Simulation summary

| formula | space group | system | functional | remark | result |
|---|---|---|---|---|---|
| CoPdAu2In | #156 | - | DFT-r2SCAN | - | unit-cell parameter a 4.310 Å; c lattice constant 5.666 Å |
| β1-Cu3Al | #225 | Al-site Pd (Pd(Al)), 12.5% Pd | DFT-r2SCAN | - | unit-cell parameter a 5.789 Å; mean distance between the dopant and its 8 nearest neighbours 2.544 Å; relative variation of the volume per atom 0.372 % |
| MoCuAl4 | #123 | - | DFT-r2SCAN | - | unit-cell parameter a 3.949 Å; c lattice constant 6.544 Å |
| orthorhombic copper germanium selenide | - | Cu-site Mn (Mn(Cu)), 1 in 10 | DFT-r2SCAN | - | unit-cell parameter a 4.081 Å; length of lattice vector b 11.74 Å; c lattice constant 5.499 Å; mean distance between the dopant and its 4 nearest neighbours 2.523 Å; relative variation of the volume per atom 1.781 % |
| AgCu7 | #10 | - | DFT-r2SCAN | - | unit-cell parameter a 4.472 Å; length of lattice vector b 2.603 Å; c lattice constant 8.556 Å |
| NiC2O4 | P21/c | Co substituting for Ni, 1 in 4 | DFT-r2SCAN | not the ground state | unit-cell parameter a 5.320 Å; length of lattice vector b 5.020 Å; c lattice constant 5.994 Å; mean distance between the dopant and its 6 nearest neighbours 2.121 Å; relative variation of the volume per atom 1.294 % |
| Bi3Se4 | #166 | Bi-site Ga (Ga(Bi)) (site 2 of 2), 1 in 12 | r²SCAN+D3(BJ) | - | unit-cell parameter a 4.232 Å; c lattice constant 39.04 Å; mean distance between the dopant and its 6 nearest neighbours 3.014 Å; relative variation of the volume per atom -0.885 % |
| Ga6AlN7 | #8 | - | DFT-r2SCAN | - | unit-cell parameter a 13.80 Å; length of lattice vector b 3.167 Å; c lattice constant 7.760 Å |
| Hf2SeTe3 | #164 | Se-site Br (Br(Se)), 1 in 6 | r²SCAN+D3(BJ) | - | unit-cell parameter a 7.824 Å; c lattice constant 6.714 Å; mean distance between the dopant and its 3 nearest neighbours 2.868 Å; relative variation of the volume per atom 0.545 % |
| Zr2W2C3 | #166 | W-site Fe (Fe(W)), 1 in 8 | DFT-r2SCAN | - | unit-cell parameter a 3.171 Å; c lattice constant 30.43 Å; mean distance between the dopant and its 3 nearest neighbours 2.072 Å; relative variation of the volume per atom -0.366 % |
| CuAsO4 | #82 | Cu-site Zn (Zn(Cu)), 1 in 4 | DFT-r2SCAN | - | unit-cell parameter a 5.603 Å; c lattice constant 5.070 Å; mean distance between the dopant and its 4 nearest neighbours 1.899 Å; relative variation of the volume per atom 4.078 % |
| TaNb2MoS8 | #1 | Nb-site Sb (Sb(Nb)) (site 2 of 2), 1 in 4 | rVV10 | - | unit-cell parameter a 3.377 Å; length of lattice vector b 5.897 Å; c lattice constant 12.72 Å; mean distance between the dopant and its 6 nearest neighbours 2.635 Å; relative variation of the volume per atom 2.923 % |